* H5NCl2 (Imm2, no. 44): r2SCAN+D3(BJ) electron band mass 0.46 m_0